DFT results

PBEsol on HSE06 geometries predicts that a Bi-vacancy complex in α-germanium (at the measured lattice, charge -2, spin 1/2, about Cs symmetry, nucleus: Ge with 4 Ge at 2.45 to 2.48 Å, 4.26 Å from the atom with the most spin, mean of 2 alike) (remark: probably depends on the cell's size; sensitive to the k-mesh; the isotropic part lacks core polarization) has an isotropic ⁷³Ge hyperfine constant of -5.16 MHz and an anisotropic ⁷³Ge hyperfine coupling constant b (A∥ = a + 2b) of -1.61 MHz.

DD-PBE0 on HSE06 geometries predicts that Tc incorporated on the Ge sublattice in rutile germanium dioxide (charge -1, spin 1, about D2h symmetry, nucleus: Ge with 6 O at 1.83 to 1.93 Å, 2.9 Å from the atom with the most spin, mean of 2 alike) (remark: the isotropic part lacks core polarization) has an isotropic ⁷³Ge hyperfine constant of 4.76 MHz and an anisotropic ⁷³Ge hyperfine coupling constant b (A∥ = a + 2b) of 0.09 MHz.